{"compound": "C vacancy with added 3 H near the interface of nitrided SiO2 on the polar faces of 4H-SiC", "system": "Si-face 4H-SiC(0001)/nitrided SiO₂ interface 1, 3.8 Å on the 4H-SiC side", "method": "HSE06", "remark": "one site in one model", "net magnetic moment (spin only) in charge state 0 [μ_B]": 1, "maximum Hirshfeld spin moment on a single atom (Si), charge state 0 [μ_B]": 0.18}
{"compound": "Ag interstitial near the amorphous Al₂O₃/amorphous InGa₃Zn₂O₈ interface", "system": "depth 1.5 Å in amorphous InGa₃Zn₂O₈ measured from interface 2, bonds to 4 O in the +3 charge state and to 3 O and 1 Zn in the +1 state", "method": "HSE06", "remark": "one site in one model", "net magnetic moment (spin only) in charge state +1 [μ_B]": 0.00, "Ag–O bond length, the shortest bond of the Ag atom, in charge state +1 [Å]": 2.328, "partial charge of the silver atom from intrinsic atomic orbitals, charge state +1 [e]": 0.80}